DFT results

crystal & symmetry & system & functional & remark & result \\
\hline
bilayer PtSe2 in antiparallel alignment as it slides from the AbC AcB to the AbC BaC configuration & - & under a vertical pressure of 8 GPa, sites lettered from the bottom, anions in capitals & HSE06-D3(BJ) on r2SCAN+rVV10 geometries & not checked against measurements & change in the electrostatic potential step (vacuum above minus below) -344.7 mV; switchable 2D polarization (half the magnitude of the change in the vertical dipole per area) 1.526 pC/m \\
HfO2 (polar orthorhombic Pca2₁) doped with Y on 6.25% of the cation sublattice and charge-balanced by vacancies on 1.56% of O sites & - & stress-free, one quasi-random Hf30Y2O63 cell, uniform polarization reversal with oxygen crossing the cation planes, through Pbcm & r2SCAN+rVV10 & this method missed its lab check; real films switch at far lower fields & intrinsic coercive field from the path's steepest slope (forward) 18.6 MV/cm; intrinsic coercive field from the path's steepest slope (backward) 17.9 MV/cm \\
Cr3Si-type Nb3Os & - & r2SCAN structure & r2SCAN+SOC & - & mean Fermi velocity 4.83 ×10⁵ m/s \\
SiC & P63mc & H interstitial at the C-core 90° basal Shockley partial dislocation, 4H polytype, Burgers vector 1/3⟨1-100⟩, line along ⟨11-20⟩, glide plane (0001), core structure: glide set, with the double-period reconstruction, one defect per 12.3 Å of line & dielectric-dependent r2SCAN hybrid on r2SCAN geometries & the same calculation in r2SCAN missed its lab check in Si & binding energy to the dislocation (positive if they attract, Fermi level at mid-gap, charge 0 at the core and +1 in the bulk) 2.13 eV \\
the gas-phase dissociation BMe2I⁺ → BMeI + CH3⁺ & - & - & ωB97M-V//ωB97X-D3(BJ) & not checked against measurements & dissociation energy at 0 K 5.19 eV \\
gas-phase reaction InBr3(PH3) → InBr3 + PH3 & - & - & ωB97M-V//PBE0-D3(BJ) & this method missed its lab check & bond dissociation enthalpy at 298 K 59.3 kJ/mol; Gibbs energy of reaction at 298 K and 1 bar 20 kJ/mol; Gibbs energy of reaction at 500 K and 1 bar -9 kJ/mol; Gibbs energy of reaction at 700 K and 1 bar -37 kJ/mol \\
surface reaction CH3OH_ads → CH3O_ads + H_ads on Rh(111) with 6.0 × 10¹⁴ cm⁻² of preadsorbed CO & - & 1.01 nm² cell & rev-vdW-DF2 & this method missed its lab check on clean surfaces' barriers & activation barrier from the adsorbed reactant 1.22 eV; reverse activation barrier from the separately adsorbed products 1.19 eV; energy of the transition state less that on the clean surface, both relative to the gas -0.03 eV \\
β-ZrF4 (100) facet & - & reaction Zr(CO)* + 4 F* → Zr vacancy + ZrF4(CO)(g) at a top Zr atom (originally bonded to 6 F), 1.54 nm² cell & r2SCAN+rVV10 & not checked against measurements & desorption energy of the etch product 3.60 eV \\
decomposition of adsorbed Al(CH2CHCH2)(CH3)2 to adsorbed Al(CH2CHCH2)(CH3) and adsorbed CH3 on Al/Ir-terminated IrAl(110) & - & - & harmonic transition-state theory on optB88-vdW//rev-vdW-DF2 & the same calculation in rev-vdW-DF2 missed its lab check on barriers; close to its periodic image, so may depend on the cell's size & log10 of the forward rate constant in s⁻¹ (200 °C) 9.4; log10 of the forward rate constant in s⁻¹ (300 °C) 10.1; log10 of the forward rate constant in s⁻¹ (400 °C) 10.6; log10 of the backward rate constant in s⁻¹ (300 °C, per site at unit coverages) 7.3; log10 of the reaction probability per collision from the gas (300 °C) 0.0 \\
Cl atom transfer from adsorbed AlH2Cl to the Al-terminated Al3Ti(110) surface, leaving AlH2* & - & - & rev-vdW-DF2 & this method missed its lab check & activation barrier from the adsorbed reactant 0.30 eV; energy of the transition state relative to the gas-phase reactant -1.59 eV \\
PF2 adsorbate on CoSi2(111), Si-terminated & - & - & rev-vdW-DF2 & this method missed its lab check & formation energy (against HF(g), PH3(g) and H2(g)) -1.47 eV \\
low-density amorphous InGaZnO4 (4.75 g/cm³) & - & In atom (with a share of the trapped electrons; neighbours O at 2.20 and 2.35 Å; nearest metal Zn at 3.32 Å; 3.19 Å from the defect) at interstitial H (charge -1; as a hydroxyl; nearest metals Ga at 2.5 Å, Zn at 2.5 Å, Ga at 2.9 Å, Zn at 2.9 Å and Zn at 3.2 Å) & HSE06 on r2SCAN geometries & such values missed their lab check, which had only other elements; a learned potential made the glass; metals trap two of the electrons, and in HSE06 such forms are almost never as stable as charge +1; includes a lasting rearrangement of the glass & quadrupole coupling C_Q of ¹¹⁵In -329 MHz; field-gradient asymmetry η 0.84 \\
reaction of TiI4 with H2O2 to form Ti(OOH)I3 and HI in the gas phase & - & - & ωB97X-D3(BJ) & - & Ti-I distance (reacting bond in the first reactant) 2.49 Å; Ti-I Mayer bond order (reacting bond in the first reactant) 1.33; Hirshfeld charge on the Ti in the first reactant 0.17 e; H-O distance (reacting bond in the second reactant) 0.97 Å; H-O Mayer bond order (reacting bond in the second reactant) 0.98 \\
bare ruthenium(0001) & - & reaction Ru(dmbd)(CO)3 → C9H9O3Ru* + H* (by C-H scission; Ru(dmbd)(CO)3 = tricarbonyl(2,3-dimethylbutadiene)ruthenium) at a full inhibitor layer of trimethoxy(propyl)silane (bound by Si(nPr)(OMe)3 → SiC6H15O3* + ½ H2; 1.9 per nm²), 1.57 nm² cell, gas at 10 Pa & transition-state theory on rev-vdW-DF2//r2SCAN+rVV10 & not checked against measurements; an unconfirmed saddle; assumes that the H is carried off; the inhibitors move aside, over an unknown barrier; with estimated vibrations & log10 of the net rate per site in s⁻¹, ignoring competing reactions (150 °C) -16.4; log10 of the net rate per site in s⁻¹, ignoring competing reactions (250 °C) -13.8; log10 of the net rate per site in s⁻¹, ignoring competing reactions (350 °C) -12.0 \\
fluorinated wurtzite ZnO(10-10), with 11.9 F per nm² & - & ligand transfer F* + Zn(C2H5)2 → C2H5* + ZnF(C2H5), which hands C2H5 to a top Zn atom (originally bonded to 4 F and 1 O), 1.34 nm² cell & HSE06-D3(BJ)//r2SCAN+rVV10 & not checked against measurements; other bonds change too; the surface is metastable, as it has a lower form & reaction energy (from the separated reactants to the separated products) 0.29 eV; reaction energy (from the separated reactants to the adsorbed products, before desorption) -0.42 eV; desorption energy of the gaseous product 0.71 eV \\
gaseous BH2(NHMe)⁺ & - & doublet, cation of: (methylamino)borane & ωB97X-D3(BJ) & - & Hirshfeld charge on the B atom 0.35 e; Hirshfeld charge on each lone H on the central B 0.02 e; Hirshfeld charge on the methylamido ligand 0.62 e; Hirshfeld spin population on the B atom 0.07; Hirshfeld spin population on each lone H on the central B 0.05; Hirshfeld spin population on the methylamido ligand 0.84 \\
a stack of WS2, MoS2 and WS2 (bottom to top) in AbA CaC AbA stacking & - & sites lettered from the bottom, anions in capitals, strained to a common lattice & rev-vdW-DF2 with spin-orbit coupling & not checked against measurements & valence band maximum relative to the vacuum above (at Γ) -5.529 eV; share of the valence band maximum on layer 1 from the bottom 25 %; share of the valence band maximum on layer 2 from the bottom 49 %; share of the valence band maximum on layer 3 from the bottom 25 %; conduction band minimum relative to the vacuum above (at 0.53 of the way from Γ to K) -4.473 eV; share of the conduction band minimum on layer 1 from the bottom 15 % \\
monoclinic HfO2, space group P21/c, doped with barium (3.12% of cation sites) and containing 1.56% compensating oxygen vacancies & - & stress-free, one quasi-random Hf31BaO63 cell & LDA & not checked against measurements & mean optical permittivity 4.97 \\
gaseous YCl2Br & - & name: bromodichloroyttrium & ωB97M-V without VV10//ωB97X-D3(BJ) & - & dipole moment 0.06 D \\
perovskite SrTiO3 with 2 Nb for Ti and 1 Sr vacancy in 8 formula units & - & lowest arrangement found, stress-free, space group P2, pseudocubic axes a ≤ b ≤ c, single domain at 0 K and fixed strain & LDA & the same calculation in r2SCAN+rVV10 missed its lab check; the cell is polar, so this may be a frozen ferroelectric's response; omits the quantum motion that keeps real SrTiO3 non-polar & lowest principal static permittivity 70.8; middle principal static permittivity 182; highest principal static permittivity 250 \\
bixbyite In2O3 & - & H_{i}-N_{O} complex, charge +1, spin 1/2, about C1 symmetry, nucleus: N with 4 In at 2.15 to 2.55 Å, part of the defect and with the most spin & PBEsol on HSE06 geometries & this charge is never the stable one & isotropic ¹⁴N hyperfine coupling a 21.1 MHz; axial ¹⁴N hyperfine coupling b (A∥ = a + 2b) 32.2 MHz; quadrupole coupling eQVzz/h of ¹⁴N 4.12 MHz; net spin on the atom (in its Voronoi cell) 0.735 electrons \\
the aqueous cleavage of the Ge-Ge bond of Ge(GeH3)(SiH3)(OH)-GeH3 (a cluster model of SiGe) by HF & - & 3 further explicit waters, etchant at 1 mol/L, direct path with no adduct & LC-ωPBE-D3(BJ)/SMD//B3LYP-D4 & this method missed its lab check; ωB97M-V's barriers for Ge and SiGe are far above those from measured etch rates & Gibbs energy barrier at 25 °C (largest rise from the reactants or any minimum reached first) 147.4 kJ/mol; log10 of the Eyring rate per bond in s⁻¹ (25 °C, 1 mol/L of etchant) -13.0 \\
Ti2AlC & P63/mmc & point defect O_{i}, under 1 bar each of H2O and H2, if no compound forms & PBEsol on rescaled r2SCAN geometries & not checked against measurements; beyond the dilute limit, so only a formal value & log10 of the solubility in O atoms per host atom (100 °C) 16.9; log10 of the solubility in O atoms per host atom (400 °C) 8.2; log10 of the solubility in O atoms per host atom (800 °C) 4.3 \\
β-Ga2O3 (C2/m) with substitutional Tl_Ga at a concentration of 3.2×10²¹ cm⁻³ (8.33% of Ga sites) & - & periodic array of neutral dopants, site beside 6 O, at the undoped r2SCAN lattice, site symmetry m, no spin-orbit coupling & r2SCAN & not checked against measurements & band velocity relative to the undoped band's (corrected for the array's band folding, conduction band, at the level that one electron per dopant would reach) 0.81; spectral weight kept by the unfolded band (conduction band, at the level that one electron per dopant would reach) 59 %; share of the band on Tl (conduction band, at the level that one electron per dopant would reach) 32 %; share of the band on the replaced atom before doping (conduction band, at the level that one electron per dopant would reach) 4.0 % \\